Crystal	Symmetry	Case	Functional	Remark	Isotropic ⁹¹Zr hyperfine coupling a [MHz]
monoclinic zirconium oxide	P21/c, No. 14	Nb at the Zr position neighboring F at the O position (NbZr–FO), charge +1, spin 1/2, on the O site with 3 Zr at a mean 2.09 Å, about C1 symmetry, nucleus: Zr with 7 O at 2.05 to 2.26 Å, 3.4 Å from the atom with the most spin	DD-PBE0 on HSE06 geometries	hardly checked against measurements for such a metal; the isotropic part is numerically unsure by about 3 MHz; the isotropic part lacks core polarization	-11.1